Computed values

Crystal	Case	Functional	Remark	⁶⁷Zn quadrupole coupling constant (C_Q) [MHz]
a-In–Ga–Zn–O with cation ratio In:Ga:Zn = 1:3:2	Zn atom (bonded to 4 O at 1.90 to 2.04 Å), defect-free, melt-quenched sample 7	HSE06 on r2SCAN geometries	such values missed their lab check; a learned potential made the glass	23.9